Task: estimate the LDA on r2SCAN+rVV10 geometries result for an isolated slab with 8 metal-atom layers built from bulk ferroelectric Pca21 Hf0.5Zr0.5O2 in the (110) orientation (P_s along c, interleaved Hf and Zr atomic layers, double-sided H2O adsorption, 3 per side per 37 Å² cell) (remark: not checked against measurements; sensitive to the arrangement of H).
Answer: magnitude of the vacuum-level offset between the two faces 0.01 eV

Task: estimate the HSE06 on r2SCAN+rVV10 geometries result for an isolated slab with 6 metal-atom layers built from bulk ferroelectric Pca21 HfO2 in the (010) orientation (polar axis along c, 4 H2O adsorbed on each surface per 26 Å² cell) (remark: not checked against measurements; some molecules are loosely bound and turn easily; sensitive to the arrangement of H).
Answer: magnitude of the vacuum-level offset between the two faces 0.00 eV and ionization potential change ΔI compared with the bare slab (bulk valence band top to vacuum level, both faces averaged) 0.08 eV

Q: What does LDA on r2SCAN+rVV10 geometries give for a substrate-free film of 8 cation planes cut parallel to (100) from a halite-type MgO crystal (Fm-3m) ((2×2) surface cell of 35 Å², 1 NH3 adsorbed per side) (remark: not checked against measurements; sensitive to the arrangement of H)?
A: The magnitude of the vacuum-level offset between the two faces is 0.00 eV.

Q: What does LDA on r2SCAN+rVV10 geometries give for an unsupported 8-cation-layer ZrO2 (100) slab cleaved from the tetragonal P42/nmc phase (indexed in a 3.6 × 3.6 × 5.2 Å basis, double-sided H2O adsorption, 3 per side per 37 Å² cell) (remark: not checked against measurements; some molecules are loosely bound and turn easily; sensitive to the arrangement of H)?
A: The magnitude of the vacuum-level offset between the two faces is 0.01 eV.

Q: What does r2SCAN+rVV10 give for anatase TiO2 (100) (bulk I41/amd, free-standing slab, 8 cation layers) ((2×1) surface cell of 72 Å², 4 HF adsorbed per side) (remark: not checked against measurements; sensitive to the arrangement of H)?
A: The magnitude of the vacuum-level offset between the two faces is 0.00 eV and the ionization potential change ΔI compared with the bare slab (bulk valence band top to vacuum level, both faces averaged) is 0.62 eV.

Q: What does LDA on r2SCAN+rVV10 geometries give for a free-standing (10-10) film of 6 cation layers cut from wurtzite (P63mc) AlN (2×1 cell, with 1 H2O taken up on each face per 31 Å² cell) (remark: not checked against measurements; sensitive to the arrangement of H)?
A: The magnitude of the vacuum-level offset between the two faces is 0.00 eV.